Simulation summary

formula	case	method	remark	result
fcc Rh(111) / Al-terminated θ-CuAl2(110) junction	listed bottom to top, 3:1 surface-cell match, strain ≤ 2.6%, close-packed rows parallel	PBEsol + Landauer transport	the same calculation in r2SCAN missed its lab check on sharp joins of pure metals; an idealized interface; its magnetic state is unsure	AR 1.59 fΩ m²; ⟨R⟩ for electrons impinging from the bottom Rh lead 80.3 %; mean electron reflection probability, upper CuAl2 side 53.9 %; Landauer conductance per unit cross-sectional area 0.4216 ×10¹⁵ S/m²
Σ = 3 (11-1)_1/(-1-15)_2 asymmetrical [1-10] tilt boundary in b.c.c. tantalum	-	LAK + Landauer transport	the same calculation in r2SCAN missed its lab check	AR 0.502 fΩ m²; mean electron reflection probability for incidence from the (11-1) grain 44.5 %; mean electron reflection probability for incidence from the (-1-15) grain 46.2 %; Landauer conductance per unit cross-sectional area 0.9040 ×10¹⁵ S/m²
Σ3 (112)[1-10] symmetric tilt grain boundary in CsCl-type IrAl	-	LAK + Landauer transport	the same calculation in r2SCAN missed its lab check on pure metals' clean boundaries	AR 3.23 fΩ m²; average electron reflection coefficient 47.7 %; Landauer conductance per unit cross-sectional area 0.1480 ×10¹⁵ S/m²
Σ25 (430)[001] symmetric tilt grain boundary in fcc Ag	-	LAK + Landauer transport	the same calculation in r2SCAN missed its lab check	AR 0.0862 fΩ m²; average electron reflection coefficient 7.22 %; Landauer conductance per unit cross-sectional area 0.8376 ×10¹⁵ S/m²
asymmetric 45.0° grain boundary (4 -4 1)/(-1 -14 10) (Σ99) in fcc Rh	-	PBEsol + Landauer transport	the same calculation in r2SCAN missed its lab check	AR 0.478 fΩ m²; mean electron reflection probability for incidence from the (4 -4 1) grain 52.0 %; mean electron reflection probability for incidence from the (-1 -14 10) grain 52.8 %; Landauer conductance per unit cross-sectional area 1.095 ×10¹⁵ S/m²
hcp Ru(0001) / Sc-terminated CrB-type ScSi(010) junction	listed bottom to top, 9:4 surface-cell match, strain ≤ 2.1%, close-packed rows parallel	PBEsol + Landauer transport	the same calculation in r2SCAN missed its lab check on sharp joins of pure metals; an idealized interface; a lower structure may exist	AR 3.60 fΩ m²; ⟨R⟩ for electrons impinging from the bottom Ru lead 89.1 %; mean electron reflection probability, upper ScSi side 42.7 %; Landauer conductance per unit cross-sectional area 0.1831 ×10¹⁵ S/m²
twin boundary on (321) in C11b MoSi2	-	LAK + Landauer transport	the same calculation in r2SCAN missed its lab check on pure metals' clean boundaries; sensitive to the cell, as the crystal has few channels; may not be converged	AR 42.1 fΩ m²; average electron reflection coefficient 81.7 %; Landauer conductance per unit cross-sectional area 0.01938 ×10¹⁵ S/m²
asymmetric 54.0° grain boundary (-2 -11 8)/(-4 -1 2) (Σ63) in bcc Mo	-	PBEsol + Landauer transport	the same calculation in r2SCAN missed its lab check	AR 0.797 fΩ m²; mean electron reflection probability for incidence from the (-2 -11 8) grain 49.2 %; mean electron reflection probability for incidence from the (-4 -1 2) grain 50.3 %; Landauer conductance per unit cross-sectional area 0.6237 ×10¹⁵ S/m²